Computed values

MoF₆ on O-precovered Mo(110) (half monolayer, threefold hollows, 2×1 periodicity), undissociated, 0.89 molecules/nm²; r²SCAN+rVV10 (remark: partly dissociated, with a bond stretched by over 18%; at best metastable, as a reacted form is lower in r2SCAN+rVV10; a bond of the surface opens); shortest bond from adsorbate F to surface Mo: 2.18 Å; largest change in Mo–F bond distance upon adsorption: 0.352 Å